HISS run on N on O's site in amorphous InGaZnO4, at an O site originally bonded to Ga at 1.84 Å, Zn at 1.96 Å, In at 2.19 Å (remark: a learned potential made the glass; not checked against measurements, and a related check on crystals missed; a single hole may be bound too weakly; one site in one model; includes a lasting rearrangement of the glass) finished: transition level below conduction band (+1/0) = 1.88 eV, transition level below conduction band (0/-1) = 0.66 eV, transition level above valence band (+1/0) = 1.61 eV, transition level above valence band (0/-1) = 2.83 eV